Ag3BiCd2O6 (C2/m), (010) surface, ending in Cd over AgO2 | r²SCAN | E_vac − EF: 5.09 eV
O6Ta2Ti (C2/m) | r²SCAN+U | E_above_hull: 35 meV atom⁻¹ | mass density: 8.10 g/cc | ΔEf with SOC: -3.117 eV per atom
LiO3 (130) surface (Imm2), top layer O, then LiO | r²SCAN | outward displacement of the outermost O atoms relative to the slab centre: -0.10 Å
In2GeS4 (C2/m), (201) surface, ending in S over S and In, from the bulk band edges | r²SCAN | CBM depth below vacuum: 4.47 eV